With r2SCAN0, we obtain for ZrSiC2 (R3m) a theoretical band-gap energy of 2.56 eV.
With WC, we obtain for BePbAs$_2$ (No. 160) (-3.6% uniaxial strain parallel to [11$\bar{2}$0]) a theoretical band-gap energy of 0.00 eV.
With optB88-vdW, we obtain for InTaAs$_2$Cl$_2$ (No. 6) (biaxial ε$_∥$ = -1.6%, (001) plane) an average volume per atom of 26.1 Å^3/atom.
Calculations on TaCoAl$_2$ (No. 69) (-1.6% uniaxial strain parallel to [010]) with PBEsol yield a maximum first-shell bond length around aluminum of 2.757 Å and an average transverse strain of 0.432 %.
Calculations on FeIrNi$_2$ (No. 164) (with the lattice vectors of FeCoNi$_2$) with PBE yield a mean nearest-neighbour (NN) spacing of 2.452 Å and a ⟨d⟩ from the Ir site to its 12 NNs of 2.536 Å.
Calculations on Mg$_3$Zn$_3$Ga$_4$N$_8$ (No. 5) (with the lattice vectors of Mg$_3$Zn$_3$Al$_4$N$_8$) with PBE yield a CBM effective mass of 0.15 m_e.
With r2SCAN+rVV10, we obtain for ZnGa$_2$GeO$_6$ (No. 87) a theoretical lowest direct bandgap of 0.665 eV.
Calculations on Sn$_3$GeO$_4$ (No. 8) with LDA yield a theoretical band-gap energy of 1.36 eV.
Calculations on HfPtS$_4$ (No. 10) (+1.6% uniaxial strain parallel to [001]) with HSE06@PBE yield a theoretical band-gap energy of 1.29 eV.
Calculations on C14 NbFe$_2$ with PBE yield a net spin moment of 0.74 μB per atom.
With r2SCAN, we obtain for SrGaSi$_2$ (No. 123) (under 0.5 GPa) (remark: doubtful) a Fermi-surface average of v$_F$ of 6.675 10⁵ m/s.
With MACE-MPA-0 (machine-learned potential), we obtain for Pb$_2$SSe (No. 123) an average volume per atom of 28.8 Å^3/atom.
Calculations on NiHI (P63/mmc) (-1.5% uniaxial strain along [0001]) with LDA (remark: doubtful) yield a mean density of states in a window of roughly ±0.2 eV centred on E$_F$ of 0.492 states/eV per atom.
With PBEsol, we obtain for BaAl$_2$ZrO$_6$ (No. 155) a CBM effective mass of 1.30 m_e.
With CHGNet 0.3.0+D3(BJ) (machine-learned potential), we obtain for rutile stannic oxide (No. 136) (-0.75% uniaxial strain parallel to [001]) an E$_{strained}$ − E$_{unstrained}$ of 0.492 meV atom⁻¹ and a σ (uniaxial, tension positive) of -1.811 GPa.
Calculations on LuPd$_2$ (No. 139) (with the lattice vectors of LuAg$_2$) with TPSS (remark: doubtful) yield a Fermi-surface average of v$_F$ of 4.191 10⁵ m/s.
Calculations on wurtzite cuprous chloride (+2% uniaxial strain parallel to [1$\bar{1}$00]) with PBE yield a lowest ω$_{opt}$(Γ) (< 0 if imaginary) of 34.19 cm^-1.
With HSE06, we obtain for K2PtSi2 (P-3m1) (remark: doubtful: the step to a band edge, which was taken from another method's bands, may not hold here) a theoretical band-gap energy of 0.15 eV.
Calculations on Cs2TiCl6 (Fm-3m) with PET-OMat-S+D3(BJ) (machine-learned potential) (remark: without LO-TO splitting) yield a highest optical phonon frequency at Γ of 315 cm^-1.
Calculations on 3R-gallium(II) selenide (biaxial ε$_∥$ = +3%, (0001) plane) with PBE+D3(BJ) yield a (0001) out-of-plane strain of -2.098 %.
With r2SCAN, we obtain for CuPt-ordered GaAlAs2 (R3m) (at 0.5 GPa) (remark: without LO-TO splitting) a highest optical phonon frequency at Γ of 367 cm^-1.
With PBEsol, we obtain for Ba$_3$ZrTi$_2$O$_9$ (No. 123) (biaxial ε$_∥$ = -0.5%, (001) plane) an a of 4.043 Å, a unit-cell parameter c of 12.14 Å, a mass density of 6.219 g/cm^3, a mean nearest-neighbour (NN) spacing of 2.159 Å, a shortest O–neighbor distance in the first coordination shell of 1.952 Å and a maximum first-shell bond length around oxygen of 2.139 Å.
With MACE-MPA-0 (machine-learned potential), we obtain for SnGe$_3$O$_8$ (No. 156) an average volume per atom of 23.4 Å^3/atom.
Calculations on W6Mo (Fmmm) with PET-OMat-S (machine-learned potential) yield a formation energy from the elements of 0.00 eV per atom.